When the first intermediate in the aqueous cleavage of the Si-O bond of Si(OH)F2-OSiH3 (a cluster model of SiO2) by acid hydrolysis with H3O⁺ (3 further explicit waters, etchant at 1 mol/L, associative path; at this point: adduct) is calculated with ωB97M-V/SMD//B3LYP-D4, the Si-O Wiberg bond order (bond to the leaving group) is 0.71, the intrinsic atomic orbital charge on the central Si is 2.00 e and the intrinsic atomic orbital charge on the leaving O is -1.03 e.

When F on C's site in C [Fd-3m] is calculated with r²SCAN with HSE06 band edges (remark: a lower state may be missing; the host's gap may be too narrow), the transition level above valence band (+1/0) is 1.19 eV and the transition level below conduction band (+1/0) is 4.11 eV.

When a Mo interstitial defect (Mo_i) in zinc-blende gallium(III) antimonide (with the pure elements as reservoirs) is calculated with r²SCAN+rVV10 with HSE06 band edges (remark: an unsure finite-size correction; a lower state may be missing; not checked against measurements), the formation energy with Fermi level in mid gap is 3.40 eV and the most stable charge with Fermi level in mid gap is 0.00 e.

When the reaction HfCl4 → HfCl3* + Cl* at a full inhibitor layer of ethanethiol (bound by EtSH → C2H5S* + ½ H2; 6.1 per nm²) on pristine W(110) (1.48 nm² cell, gas at 10 Pa) is calculated with transition-state theory on r²SCAN+rVV10 (remark: not checked against measurements; a product has no bond to the surface, and might desorb; an unconfirmed saddle; other bonds change too; the inhibitors move aside, over an unknown barrier; the product can fall back, so it assumes a further step that takes 1 s; with estimated vibrations), the log10 of the net rate per site in s⁻¹, ignoring competing reactions (150 °C) is -1.0, the log10 of the net rate per site in s⁻¹, ignoring competing reactions (250 °C) is -3.5 and the log10 of the net rate per site in s⁻¹, ignoring competing reactions (350 °C) is -5.1.

We ran hybrid DFT (HSE06) on one O adatom on the Se-terminated face of free-standing Janus MoSSe monolayer (2H phase) and found that its most stable charge with Fermi level in mid gap is 0.00 e and its only stable charge is 0.00 e.

When HCl(ads) on clean Ni(100) (coverage 1.04 per nm², intact) is calculated with r²SCAN+rVV10 (remark: at best metastable, as a reacted form is lower in r2SCAN+rVV10), the net Bader charge on the adsorbate is 0.03 e, the work function change on adsorption is -0.49 eV and the magnitude of the adsorbate's Hirshfeld spin moment is 0.00 μB.

When cyclo[CCHCHCHCH]* → CHCHCHCCH* on the Al-terminated (100) slab of RuAl is calculated with harmonic transition-state theory on rev-vdW-DF2 (remark: this method missed its lab check on barriers), the log10 of the forward rate constant in s⁻¹ (200 °C) is -6.2, the log10 of the forward rate constant in s⁻¹ (300 °C) is -2.8, the log10 of the forward rate constant in s⁻¹ (400 °C) is -0.4 and the log10 of the backward rate constant in s⁻¹ (300 °C) is 3.9.

We ran DFT (r2SCAN) on an In atom (bonded to 6 O; 3.86 Å from the defect) at an O vacancy holding two H (charge 0; as two H on metals; the missing O was bonded to 2 Ga and 1 Zn; nearest metals Ga at 1.7 Å, Ga at 1.9 Å, Zn at 2.0 Å, Zn at 3.8 Å and In at 3.9 Å) in amorphous InGaZnO4 (remark: not checked against measurements; a learned potential made the glass; with the core hole its sign may differ) and found that its initial-state In 1s binding-energy shift (relative to its element's mean in the defect-free film) is -0.17 eV and its initial-state In 1s binding-energy shift (relative to the same atom without the defect) is 0.01 eV.

When Ge incorporated on the Ti sublattice (Ge_Ti) in titanium trialuminide (TiAl3) [No. 139] (rich limits set by the pure elements or spontaneous vacancies, ignoring other compounds) is calculated with DFT (r2SCAN) (remark: not checked against measurements), the solution energy (Ti-rich, Ge from bulk Ge) is 3.11 eV and the solution energy (Al-rich, Ge from bulk Ge) is 1.37 eV.

When the aqueous equilibrium [CeF4(H2O)2]⁻ + F⁻ ⇌ [CeF5]²⁻ + 2 H2O is calculated with ωB97M-V/C-PCM//B3LYP-D4 with no outer waters (remark: the same calculation in ωB97M-V/SMD missed its lab check), the log10 of the binding constant at 25 °C is 10.3.

We ran ωB97X-D3(BJ) on gaseous RhCp(C4H6)⁻ (doublet, anion of: (butadiene)(cyclopentadienyl)rhodium) (remark: the ion is at best metastable) and found that its shortest Rh-C distance (center to ligand) is 2.079 Å, its longest Rh-C distance (center to ligand) is 2.708 Å and its C4H6-Rh-Cp angle is 169 degrees.

When one N atom replacing one O atom in amorphous In-Zn oxide (In:Zn atomic ratio 1:3) (at an O site originally bonded to Zn at 1.98 Å, Zn at 2.03 Å, Zn at 2.04 Å, In at 2.06 Å, Fermi level at the conduction band minimum, against ½N2 and ½O2) is calculated with HISS (remark: a learned potential made the glass; not checked against measurements, and a related check on crystals missed; a single hole may be bound too weakly; one site in one model), the formation energy (charge 0) is 5.02 eV.

When Ruddlesden-Popper Ba3Zr2O7 ((001) film at +2% biaxial strain, space group Cmcm) is calculated with DFT (LDA) (remark: not checked against measurements; its symmetry isn't settled), the strain energy relative to the stress-free cell is 127.8 meV per formula unit and the mean in-plane stress (positive if tensile) is 5.3 GPa.

We ran ωB97M-V//ωB97X-D3(BJ) on the dissociation of gaseous IrF2Cl2⁺ into IrFCl2 and F⁺ (remark: not checked against measurements; a ground state's spin is unsure) and found that its dissociation energy at 0 K is 9.97 eV.

When the reaction [C4H7O]* + MoF6 → F* + [C4H7O]MoF5* at a full inhibitor layer of butanal (bound by butanal → C4H7O* + ½ H2; 5.6 per nm²), less one molecule per cell, on bare TiN(100) (1.78 nm² cell, gas at 10 Pa) is calculated with transition-state theory on rev-vdW-DF2//r²SCAN+rVV10 (remark: not checked against measurements; a lower path may exist; from a constrained structure, not a true saddle; the top may be a constrained point on the way into the layer; with estimated vibrations), the log10 of the rate constant of the reaction from the adsorbed state in s⁻¹ (400 °C) is 1.0.

When C on S's site beside a vacancy of S in the same plane in free-standing monolayer 2H-WS2 is calculated with r²SCAN+rVV10 (remark: such values missed their lab check), the transition level above valence band (+1/0) is -0.28 eV, the transition level below conduction band (+1/0) is 2.25 eV, the transition level relative to the vacuum level (+1/0) is -6.23 eV, the transition level above valence band (0/-1) is 1.12 eV, the transition level below conduction band (0/-1) is 0.86 eV and the transition level relative to the vacuum level (0/-1) is -4.84 eV.

We ran transition-state theory with Eckart tunneling on r²SCAN-D4//ωB97X-D3(BJ) on the protonolysis reaction SiH2Cl2(g) + HCOOH(g) → SiHCl2OCHO(g) + H2(g) (remark: the same calculation in ωB97M-V missed its lab check on rates) and found that its log10 of the rate constant in cm³ molecule⁻¹ s⁻¹ (100 °C, high-pressure limit) is -24.4, its log10 of the rate constant in cm³ molecule⁻¹ s⁻¹ (200 °C, high-pressure limit) is -22.4, its log10 of the rate constant in cm³ molecule⁻¹ s⁻¹ (300 °C, high-pressure limit) is -21.1 and its log10 of the rate constant in cm³ molecule⁻¹ s⁻¹ (400 °C, high-pressure limit) is -20.1.

We ran ωB97X-D3(BJ) on gaseous Te(SiH3)⁺ (triplet, cation of: (silyl)tellurium) and found that its Hirshfeld charge on the Te atom is 0.65 e, its Hirshfeld charge on the silyl ligand is 0.35 e, its Hirshfeld spin population on the Te atom is 1.88 and its Hirshfeld spin population on the silyl ligand is 0.12.

When Si-O bond breaking by F⁻(aq) in a cluster model of hydrogen silsesquioxane (SiH(OSiH3)2-OSiH3) (3 further explicit waters, etchant at 1 mol/L, associative path) is calculated with PBE0-D3(BJ)/SMD//B3LYP-D4 (remark: this method missed its lab check; the change with temperature is unreliable), the log10 of the Eyring rate per bond in s⁻¹ (80 °C, 1 mol/L of etchant) is 0.5.

When initially bare AlN(10-10), after replacing 3.2 N per nm² by 3 F each (0.93 nm² cell) is calculated with r²SCAN+rVV10, the mean Bader charge (added F bonded to 1 Al) is -0.87 e and the mean F-Al bond length (added F bonded to 1 Al) is 1.641 Å.

We ran ωB97M-V//ωB97X-D3(BJ) on gaseous WCp⁻ (triplet, anion of: (cyclopentadienyl)tungsten) (remark: the singlet is spin-contaminated, so the true gap is probably about twice this; a ground state's spin is unsure) and found that its electronic energy of the singlet relative to the triplet is 0.17 eV.

When a short-circuited TaC(111)/Al0.75Sc0.25N(0001)/TaC(111) capacitor with a wurtzite film and Ta-terminated electrodes (8 cation planes thick, ordered alloy with zigzag chains of the rarer cation, rock-salt TaC strained to fit the film, abrupt single-domain model, at the interface that the polarization points toward) is calculated with r²SCAN+rVV10 (remark: not checked against measurements), the areal density of contacts from the film's Sc to the electrode's Ta is 8.4 per nm², the shortest length of contacts from the film's Sc to the electrode's Ta is 3.12 Å and the mean length of contacts from the film's Sc to the electrode's Ta is 3.12 Å.

When a Ga atom (bonded to 5 O; 3.66 Å from the defect) at interstitial H (charge -1; as a hydroxyl; nearest metals Ga at 2.4 Å, Ga at 2.6 Å, Ga at 2.6 Å, Ga at 2.8 Å and Zn at 2.8 Å) in amorphous Ga-Zn oxide (Ga:Zn = 5:1) is calculated with HSE06 on r²SCAN geometries (remark: such values missed their lab check; a learned potential made the glass; it may ionize in a larger cell; metals trap two of the electrons, and in HSE06 such forms are almost never as stable as charge +1; includes a lasting rearrangement of the glass), the quadrupole coupling C_Q of ⁷¹Ga is 19.0 MHz.

When ZrCuSn [No. 62] (r2SCAN structure, axes b < a < c) is calculated with r²SCAN + SOC + Boltzmann transport with a constant mean free path (remark: the same calculation in r2SCAN missed its lab check; so anisotropic that a polycrystal's value can lie far from the mean), the ordinary weak-field Hall coefficient at 295 K (negative if electron-like) (field along a) is 15.2 ×10⁻¹⁰ m³/C, the ordinary weak-field Hall coefficient at 295 K (negative if electron-like) (field along b) is 4.27 ×10⁻¹⁰ m³/C, the ordinary weak-field Hall coefficient at 295 K (negative if electron-like) (field along c) is -2.81 ×10⁻¹⁰ m³/C and the ordinary weak-field Hall coefficient at 295 K (negative if electron-like) (averaged over directions) is 5.55 ×10⁻¹⁰ m³/C.

We ran r²SCAN+rVV10 on atomic Cl adsorbed on bare wurtzite ZnO(10-10) (coverage 0.75 per nm²) (remark: not checked against measurements; a self-trapped state could be lower; the gap nearly closes, so it's sensitive to the cell and method) and found that its adsorption energy (negative if bound) is -2.15 eV and its adsorption energy (against half a free Cl2 molecule) is -0.84 eV.

We ran DFT (r2SCAN) on interstitial H in non-crystalline In-Zn oxide of metal ratio In:Zn = 5:1 (charge -1, with H bonded to In at 1.82 Å, In at 1.90 Å, and 2.50 Å from the nearest O) (remark: a learned potential made the glass; this method's wavenumbers just missed their lab check) and found that its highest harmonic wavenumber of H is 1666 cm-1 and its Bader charge of H is -0.44 e.

When the gas-phase dissociative ionization e⁻ + SiF3(OtBu) → SiF3 + OtBu⁺ (rearranged) + 2 e⁻ is calculated with ωB97M-V//ωB97X-D3(BJ) (remark: not checked against measurements), the thermochemical threshold energy at 0 K is 11.37 eV.

We ran RPBE//rev-vdW-DF2 on the reaction Ni(iPr-amd)2* → Ni(CH3CH(CH3)NC(CH3)NC(CH3)CH3)(iPr-amd)* + H* on Al/Ni-terminated NiAl(110) precovered with 12.2 Al per nm² (1.64 nm² cell, iPr-amd: N,N'-diisopropylacetamidinate) (remark: the surface itself rearranges) and found that its energy of the transition state relative to the gas-phase reactant is 0.23 eV.

We ran r²SCAN on r²SCAN+rVV10 geometries on an N atom (in C4H14HfN3; bonded to 2 C and Hf; one of 2 alike) of the adsorbed product of the step O-Hf(C5H5)(NMe2)2* + NH3 → O-Hf(NH2)(NMe2)2* + CpH (earlier: HfCp(NMe2)3 binds at O-H and loses NMe2 as HNMe2) on α-cristobalite SiO2(101) with 4.9 single silanols per nm² (coverage 0.61 per nm²) (remark: the product may have lower forms) and found that its Bader charge of N (ground state) is -1.29 e, its Bader charge of N (with the core hole, counting its charge) is -1.20 e, its adsorbate's gain of Bader electrons with the core hole (which overstates the charge transfer) is 0.11 and its range of the initial-state N 1s shifts over the like atoms (highest less lowest) is 0.11 eV.

We ran r²SCAN-D4/SMD//B3LYP-D4 on the aqueous oxidation of the Si-Si bond of Si(OSiH3)(SiH3)2-SiH3 (a cluster model of silicon under its native oxide) by H2O2 (3 further explicit waters, etchant at 1 mol/L, multistep oxidation) (remark: this method missed its lab check; the change with temperature is unreliable) and found that its log10 of the Eyring rate per bond in s⁻¹ (80 °C, 1 mol/L of etchant) is 0.5.

We ran optB88-vdW//r²SCAN+rVV10 on bis(2,4-dimethylpentadienyl)ruthenium adsorbed on a full inhibitor layer of acetic acid (bound by AcOH → C2H3O2* + ½ H2; 7.6 per nm²) on pristine Ru(0001) (1.57 nm² cell) (remark: not checked against measurements) and found that its molecular adsorption energy (negative if bound) is -0.67 eV.

We ran r²SCAN+rVV10 on zinc blende Al0.67Sc0.33N with Y on 12.5% of the cation sites (stress-free, one quasi-random Al26Sc16Y6N48 cell) and found that its effective coordination number of Al is 4.0, its mean bond length of Al is 1.923 Å, its effective coordination number of Sc is 4.0, its mean bond length of Sc is 2.086 Å, its effective coordination number of Y is 4.0 and its mean bond length of Y is 2.217 Å.